compound; space group; case; method; remark; result
U3RaRb4O12; Amm2, orthorhombic; no spin; r2SCAN+rVV10; -; "G-modulus 28.1 GPa; Young's modulus 74.5 GPa"
Y2K2H5; R-3m, rhombohedral; -; GGA-PBE; -; volume 19.0 Å³/atom
AlKSCl2; Ima2, orthorhombic; -; HSE; -; computed bandgap 4.92 eV
CoMoB; Pnma, orthorhombic; -; r²SCAN; -; "reaction exothermicity with solid iron 0.44 eV atom⁻¹; relative mass increase Δm/m0 for the first Fe uptake step 16.9 %"
K2CmF6; Immm, orthorhombic; -; r²SCAN; -; "G-modulus 20 GPa; Young's modulus 52 GPa"
MnBiSe2Br; R3m, rhombohedral; -; HSE; -; "spin-alignment-induced bandgap narrowing in HSE06 0.12 eV; HSE06 energy gap of the FM spin configuration 1.77 eV"
V2NaF6; Pmn2_1, orthorhombic; -; r2SCAN+U; -; "largest site-resolved magnetic moment 2.11 Bohr magnetons; saturation magnetic polarisation Js 0.51 T; magnetic energy difference ΔE = E_other − EFM (lowest-energy other order) 8 meV per magnetic atom"
Al2Co3Si; P-3m1, trigonal; -; r²SCAN; -; volume 11.0 Å³/atom
Zr6BeI12; R-3, rhombohedral; -; r2SCAN+rVV10; -; formation energy from the elements -1.05 eV atom⁻¹
Li3BeZn2As3; Imm2; -; r²SCAN; -; computed bandgap 1.34 eV
ScYbAs; I4/mmm, tetragonal; -; r2SCAN+rVV10; the magnetic order is undecided; magnetization M 0.23 μB per atom
Li3Al3Se4S2; Pna21; -; r2SCANh; -; "computed lowest direct bandgap 4.66 eV; calculated density 3.02 g/cm3; formation energy ΔEcp relative to the most competing phases 3 meV per atom"
MoVKF6; P4/nmm, tetragonal; -; r2SCAN+U; -; magnetization M 0.00 μB per atom
Al3ErC3; Pnma, orthorhombic; -; r²SCAN; -; K0 171 GPa
Ni2ZnF6; P-31m, trigonal; -; r2SCAN+rVV10; -; "largest site-resolved magnetic moment 1.71 Bohr magnetons; saturation magnetic polarisation Js 0.00 T; magnetic energy difference ΔE = E_other − EFM (lowest-energy other order) -1 meV per magnetic atom"
CuMnTi2; P4/mmm, tetragonal; -; r²SCAN; -; "calculated density 6.53 g/cm3; cohesion energy 4.25 eV atom⁻¹; total density of states (TDOS) at EF 0.89 per eV per atom"
ZnSc2Se4; Fd-3m; -; r2SCAN with spin-orbit coupling; -; "ΔSO (r2SCAN+SOC) 0.422 eV; VBM spin splitting (r2SCAN) 0.000 meV; αR (VBM, r2SCAN) 0.00 eV Å; CB-edge spin splitting Δc from r2SCAN 0.000 meV; Rashba parameter at the conduction band minimum (r2SCAN) 0.00 eV Å"
WPbCa2O6; C2/c, monoclinic; -; r2SCAN+U; -; volume 14.5 Å³/atom
CdMgCaAs2; P3m1, trigonal; -; an optimally tuned hybrid with spin-orbit coupling; -; computed bandgap 1.51 eV
V5SnC3H; Pmn21; -; GGA-PBE; -; magnetization M 0.00 μB per atom
RbLiLu2O4; Amm2; -; r2SCANh; -; computed bandgap 4.52 eV
PbIrBa5Ge; Fmmm, orthorhombic; -; r²SCAN; -; volume 38.4 Å³/atom
CaCl2F8; P4/mcc, tetragonal; -; r²SCAN; -; volume 15.7 Å³/atom
LuYCu2Te4; P2/m; -; r2SCAN with spin-orbit coupling; -; valley splitting energy at the top of the valence band with the r2SCAN meta-GGA 0.000 meV